Simulation summary

Task: estimate the RPBE result for the (001) facet of rock-salt lanthanum monotelluride in Fm-3m, No. 225 (13.0 Å slab).
Answer: density of states within about 0.2 eV of the Fermi level 0.652 states/eV per atom

Q: What does LDA give for the (11-20) facet of trigonal C3 Nb1 Si2 in P3m1, No. 156 (7.9 Å slab)?
A: The density of states within about 0.2 eV of the Fermi level is 0.261 states/eV per atom.